Calculated properties

Within MACE-MPA-0 (machine-learned potential), the (10-10) surface of Pd6Cu2Ge (P-62m) (6.3 Å film) is found to have a specific surface energy of 1.35 J/m2. the MgPtIn(100) surface (I4mm, No. 107) (13.9 Å thick film) was studied in r2SCAN+SOC (remark: doubtful: it includes the strain energy of another functional's geometry), where its specific surface energy equals 1.21 J/m2. Within HSE06, the (010) surface of Ba2SrWO6 (C2/m) (9.0 Å film) is found to have a specific surface energy of 0.95 J/m2. Within PBEsol, the ordered Ga0.5Al1.5NP(010) surface (Cm, No. 8) (5.2 Å thick film) is found to have a specific surface energy of 0.79 J/m2. Within WC, the Rb2Se5(010) surface (C2/m, No. 12) (17.0 Å thick film) is found to have a specific surface energy of 0.29 J/m2. Within PET-MAD-S 1.6 (machine-learned potential), the CaCu3(11-20) surface (R-3m, No. 166) (6.2 Å thick film) is found to have a specific surface energy of 1.25 J/m2. Within r²SCAN, the Sc5RhGa4(110) surface (P4/mmm, No. 123) (7.0 Å thick film) is found to have a specific surface energy of 1.36 J/m2. Within BEEF-vdW, the BaNiSnGe2(100) surface (I4mm, No. 107) (4.6 Å thick film) (remark: doubtful: it includes the strain energy of another functional's geometry) is found to have a specific surface energy of 0.59 J/m2.